DFT results

Compound	Symmetry	System	Theory	ΔE_f(H⁺) for E_F at the donor level of hydrogen [eV]
scheelite-type barium tungstate	I41/a	interstitial H atom (H_i)	derived from HSE06, and from the study of a defect (r²SCAN, against HSE06's band edges)	2.20